## cobalt silicide (CoSi2) (Fm-3m, #225), random distribution of Si on the Co sublattice, Co-site fraction 17%, overall site fraction 5.8/100, no phonons, direction-averaged
LDA + Kubo-Greenwood on PBEsol geometries results
remark: not checked against measurements
residual resistivity ρ0: 64.7 μΩ·cm
residual electrical resistivity normalized by defect concentration: 11 μΩ cm per % of sites

## Al3Nb (I4/mmm), randomly placed Nb vacancies, D022 structure, 12.0 per 100 lattice sites, or 48% of the Nb sites, atoms at rest, averaged over directions
LDA + Kubo-Greenwood on PBEsol geometries results
remark: not checked against measurements; unreliable and perhaps mostly an artifact, as the method gives even the perfect crystal a sizable resistivity; the host has few or slow carriers, so it may be off severalfold; a cell changed shape, which a film might not allow
residual resistivity ρ0: 171 μΩ·cm
residual electrical resistivity normalized by defect concentration: 14 μΩ cm per % of sites

## Mo3Si (Pm-3n), randomly placed Si vacancies, 3.1 per 100 lattice sites, or 12% of the Si sites, atoms at rest, averaged over directions
LDA + Kubo-Greenwood on PBEsol geometries results
remark: not checked against measurements; the extrapolation to zero broadening is over 20% unsure
residual resistivity ρ0: 27.4 μΩ·cm
residual electrical resistivity normalized by defect concentration: 8.8 μΩ cm per % of sites

## tantalum silicide (TaSi2) (P6222, #180), random distribution of Ta on the Si sublattice, Si-site fraction 9%, overall site fraction 5.8/100, no phonons, direction-averaged
LDA + Kubo-Greenwood on PBEsol geometries results
remark: not checked against measurements
residual resistivity ρ0: 173 μΩ·cm
residual electrical resistivity normalized by defect concentration: 30 μΩ cm per % of sites

## intermetallic RuAl (Pm-3m, #221), random distribution of Cl on the Ru sublattice, Ru-site fraction 6%, overall site fraction 2.8/100, no phonons, direction-averaged
r²SCAN + Kubo-Greenwood on PBEsol geometries results
remark: not checked against measurements
residual resistivity ρ0: 44.3 μΩ·cm
residual electrical resistivity normalized by defect concentration: 16 μΩ cm per % of sites

## hafnium nitride (HfN) (Fm-3m, #225), random distribution of C on the N sublattice, N-site fraction 12%, overall site fraction 5.8/100, no phonons, direction-averaged
r²SCAN + Kubo-Greenwood on PBEsol geometries results
remark: not checked against measurements
residual resistivity ρ0: 3.4 μΩ·cm
residual electrical resistivity normalized by defect concentration: 0.59 μΩ cm per % of sites

## zirconium nitride (ZrN) (Fm-3m, #225), random distribution of Cl on the N sublattice, N-site fraction 24%, overall site fraction 12.0/100, no phonons, direction-averaged
PBEsol + Kubo-Greenwood results
remark: not checked against measurements
residual resistivity ρ0: 77.0 μΩ·cm
residual electrical resistivity normalized by defect concentration: 6.4 μΩ cm per % of sites

## Mo3Al (Pm-3n), randomly placed Mo vacancies, 6.2 per 100 lattice sites, or 8% of the Mo sites, atoms at rest, averaged over directions
r²SCAN + Kubo-Greenwood on PBEsol geometries results
remark: not checked against measurements
residual resistivity ρ0: 156 μΩ·cm
residual electrical resistivity normalized by defect concentration: 25 μΩ cm per % of sites

## tungsten silicide (WSi2) (I4/mmm, #139), vacancies created by randomly removing W atoms, W-site fraction 17%, overall site fraction 5.8/100, no phonons, direction-averaged
r²SCAN + Kubo-Greenwood on PBEsol geometries results
remark: not checked against measurements; the cells have too few levels near the Fermi level for a sure extrapolation; the true value may be far higher, owing to localization; the host has few or slow carriers, so it may be off severalfold
residual resistivity ρ0: 689 μΩ·cm
residual electrical resistivity normalized by defect concentration: 120 μΩ cm per % of sites

## rhodium silicide (RhSi) (P213, #198), vacancies created by randomly removing Si atoms, Si-site fraction 12%, overall site fraction 6.2/100, no phonons, direction-averaged
LDA + Kubo-Greenwood on PBEsol geometries results
remark: not checked against measurements; unreliable and perhaps mostly an artifact, as the method gives even the perfect crystal a sizable resistivity; the host has few or slow carriers, so it may be off severalfold
residual resistivity ρ0: 142 μΩ·cm
residual electrical resistivity normalized by defect concentration: 23 μΩ cm per % of sites

## iridium silicide (IrSi) (Pnma, #62), disorder due to antisite defects, LRO parameter 0.76, ordered = 1, random = 0, no phonons, orientation-averaged
r²SCAN + Kubo-Greenwood on PBEsol geometries results
remark: not checked against measurements; the true value may be far higher, owing to localization; part may come from the host's own distortion; the lattice partly rebuilt itself on relaxing; a cell changed shape, which a film might not allow
residual resistivity ρ0: 354 μΩ·cm

## intermetallic Al3Zr (I4/mmm, #139), vacancies created by randomly removing Zr atoms, D0_23 structure, 2.9 defects per 100 lattice sites, i.e. 12% of the Zr sublattice, static lattice, orientationally averaged
PBEsol + Kubo-Greenwood results
remark: not checked against measurements
residual resistivity ρ0: 101 μΩ·cm
residual electrical resistivity normalized by defect concentration: 35 μΩ cm per % of sites

## intermetallic NiAl (Pm-3m, #221), randomly located carbon interstitial defects (C_i), concentration of 6.1 per 100 lattice sites, initially placed at the site identified by a DFT search, no lattice vibrations, isotropic average
LDA + Kubo-Greenwood on PBEsol geometries results
remark: not checked against measurements; the interstitials may not be on their most stable site; another site could change it twofold or more; many interstitials left their starting site; a cell changed shape, which a film might not allow; not fully relaxed
residual resistivity ρ0: 71.1 μΩ·cm
residual electrical resistivity normalized by defect concentration: 12 μΩ cm per % of sites

## intermetallic IrAl (Pm-3m, #221), vacancies created by randomly removing Ir atoms, Ir-site fraction 24%, overall site fraction 11.8/100, no phonons, direction-averaged
LDA + Kubo-Greenwood on PBEsol geometries results
remark: not checked against measurements; spin-orbit coupling, which is left out, would probably raise it
residual resistivity ρ0: 131 μΩ·cm
residual electrical resistivity normalized by defect concentration: 11 μΩ cm per % of sites

## tantalum nitride (Ta2N) (P-3m1, #164), random distribution of Cl on the N sublattice, N-site fraction 18%, overall site fraction 6.1/100, no phonons, direction-averaged
LDA + Kubo-Greenwood on PBEsol geometries results
remark: not checked against measurements; many defects may have changed form on relaxing; not fully relaxed
residual resistivity ρ0: 103 μΩ·cm
residual electrical resistivity normalized by defect concentration: 17 μΩ cm per % of sites

## amorphous phase of W80C20, quenched from the liquid, stationary atoms
r²SCAN + Kubo-Greenwood on PBEsol geometries results
remark: this method missed its lab check on glasses; a learned potential made the glass
residual resistivity: 147 μΩ·cm